First-principles data

| Crystal | System | Functional | Remark | Result |
|---|---|---|---|---|
| (2×1)-reconstructed Si(100) surface with one Si–NH$_2$ and one Si–H per dimer, all Si–NH$_2$ on the same side of the row | C atom (bonded to H, O and 2 C) of intact adsorbed AlMe2(OiPr), at a coverage of 0.85/nm² | r2SCAN+rVV10 | - | length of the C–H bond 1.10 Å; length of the C–O bond 1.42 Å; C–C bond length 1.52 Å; vertical distance above the highest heavy atom of the adsorbate-free surface 2.0 Å |
| bare TiO$_2$ anatase (101) surface | C atom (bonded to H and 2 C; one of 6 alike) of intact adsorbed MgCp2, at a coverage of 0.86/nm² | r2SCAN+rVV10 | partly dissociated, with a bond stretched by over 18% | length of the C–H bond 1.08 Å; shortest C-C bond distance 1.38 Å; maximum C–C bond length 1.43 Å; vertical distance above the highest heavy atom of the adsorbate-free surface 3.1 Å |
| hydroxylated monoclinic HfO2(-111), with 2.3 terminal OH and 2.3 bridging OH per nm² | C atom (bonded to H, O and 2 C; one of 4 alike) of intact adsorbed Ti(OiPr)4, coverage 0.57 per nm² | r2SCAN+rVV10 | - | length of the C–H bond 1.10 Å; length of the C–O bond 1.41 Å; C–C bond length 1.52 Å; vertical distance above the highest heavy atom of the adsorbate-free surface 1.8 Å |
| clean W(110) surface | C atom (in C5H7O2; bonded to H and 2 C, and to W of the surface) of the adsorbed product of the step Cu(acac)2 → Cu(acac)* + acac*, at a coverage of 0.88/nm² | r2SCAN+rVV10 | the product may have lower forms | length of the C–H bond 1.08 Å; shortest C-C bond distance 1.42 Å; maximum C–C bond length 1.47 Å; bond length between adsorbate C and surface W 2.41 Å; vertical distance above the highest heavy atom of the adsorbate-free surface 2.3 Å |
| F/a-SiO$_2$ at 4.1 F atoms nm⁻² | C atom (bonded to H and 2 N; C-N 1.32 to 1.33 Å) of intact adsorbed 1,2,4-triazole, at a coverage of 0.69/nm² | r2SCAN+rVV10 | one small patch, and a learned potential made the glass; the surface is metastable, as it has a lower form | length of the C–H bond 1.07 Å; vertical distance above the highest heavy atom of the adsorbate-free surface 0.2 Å |
| AlN(10$\bar{1}$0) (clean surface) | C atom (in C12H10Co2O6; bonded to H, 2 C and 2 Co) of reacted dicobalt hexacarbonyl tert-butylacetylene (rearranged), at a coverage of 0.59/nm² | r2SCAN+rVV10 | other products may be lower | length of the C–H bond 1.09 Å; shortest C-C bond distance 1.43 Å; maximum C–C bond length 1.46 Å; d$_{min}$(C–Co) 2.09 Å; length of the longest carbon–cobalt bond 2.14 Å; vertical distance above the highest heavy atom of the adsorbate-free surface 3.8 Å |
| Cl-terminated Si$_{0.5}$Ge$_{0.5}$(100)-(2×1) (one Cl per dimer atom) | C atom (bonded to H, N and C; one of 2 alike) of intact adsorbed pyridine, at a coverage of 0.82/nm² | r2SCAN+rVV10 | one random arrangement of the alloy; a bond of the surface opens | length of the C–H bond 1.08 Å; length of the C–N bond 1.34 Å; C–C bond length 1.38 Å; vertical distance above the highest heavy atom of the adsorbate-free surface 0.2 Å |
| bare Co(0001) | C atom (bonded to H, 2 C and Mo; C-C 1.45 to 1.46 Å, C-Mo 2.23 Å) of intact adsorbed Mo(C6H6)2, coverage 1.19 per nm² | r2SCAN+rVV10 | partly dissociated, with a bond stretched by over 18% | length of the C–H bond 1.09 Å; vertical distance above the highest heavy atom of the adsorbate-free surface 3.0 Å |
| (0001) face of beta-Si$_3$N$_4$ bearing 6.0 NH$_2$ and 6.0 NH species per square nanometre | C atom (in a molecule with no bond to the surface; bonded to 3 H and C; one of 6 alike) of intact adsorbed Mo(NtBu)2(NMe2)2, at a coverage of 0.67/nm² | r2SCAN+rVV10 | - | length of the C–H bond 1.09 Å; C–C bond length 1.53 Å; vertical distance above the highest heavy atom of the adsorbate-free surface 5.1 Å |
| clean Ru(0001) surface | C atom (bonded to H, 2 C and Pt) of intact adsorbed Pt(MeCp)Me3, at a coverage of 0.99/nm² | r2SCAN+rVV10 | partly dissociated, with a bond stretched by over 18%; at best metastable, as a reacted form is lower | length of the C–H bond 1.09 Å; shortest C-C bond distance 1.47 Å; maximum C–C bond length 1.50 Å; length of the C–Pt bond 2.21 Å; vertical distance above the highest heavy atom of the adsorbate-free surface 2.9 Å |
| bare TiN(100) | C atom (bonded to 3 H and C) of intact adsorbed Si(nPr)(OMe)3, coverage 0.56 per nm² | r2SCAN+rVV10 | - | length of the C–H bond 1.09 Å; C–C bond length 1.52 Å; vertical distance above the highest heavy atom of the adsorbate-free surface 3.9 Å |
| hydroxylated monoclinic ZrO2(-111), with 4.5 bridging OH per nm² | C atom (bonded to 2 H, O and C; one of 4 alike) of intact adsorbed Si(OEt)4, coverage 0.75 per nm² | r2SCAN+rVV10 | a bond of the surface opens | length of the C–H bond 1.09 Å; length of the C–O bond 1.45 Å; C–C bond length 1.51 Å; vertical distance above the highest heavy atom of the adsorbate-free surface 1.7 Å |
| bare α-Al2O3(1-102) | C atom (bonded to 3 H and Si; one of 3 alike) of intact adsorbed SiMe3Cl, coverage 0.82 per nm² | r2SCAN+rVV10 | at best metastable, as a reacted form is lower | length of the C–H bond 1.09 Å; length of the C–Si bond 1.86 Å; vertical distance above the highest heavy atom of the adsorbate-free surface 2.7 Å |
| clean Ta(110) surface | C atom (in C10H8Mg; bonded to H, 2 C and Mg; one of 5 alike) of reacted MgCp2 (split into C10H8Mg (on Ta) and 2 × H (on Ta)), at a coverage of 0.81/nm² | r2SCAN+rVV10 | other products may be lower | length of the C–H bond 1.08 Å; shortest C-C bond distance 1.40 Å; maximum C–C bond length 1.41 Å; length of the C–Mg bond 2.43 Å; vertical distance above the highest heavy atom of the adsorbate-free surface 3.8 Å |
| GaN(10-10), with one F on each top Ga and one H on each top N | C atom (in C3H9Si; bonded to 3 H and Si; one of 3 alike) of reacted SiMe3Cl (split into C3H9FSi (with F from the slab, with no bond to the surface) and Cl (on Ga)), coverage 1.01 per nm² | r2SCAN+rVV10 | other products may be lower | length of the C–H bond 1.09 Å; length of the C–Si bond 1.85 Å; vertical distance above the highest heavy atom of the adsorbate-free surface 3.1 Å |
| clean Cu(110) surface | C atom (in C6H5CoO; bonded to H, 2 C and Co; one of 3 alike) of the adsorbed product of the step CoCp(CO)2 → Co(C5H5)(CO)* + CO*, at a coverage of 0.93/nm² | r2SCAN+rVV10 | the product may have lower forms | length of the C–H bond 1.08 Å; C–C bond length 1.42 Å; length of the C–Co bond 2.09 Å; vertical distance above the highest heavy atom of the adsorbate-free surface 3.0 Å |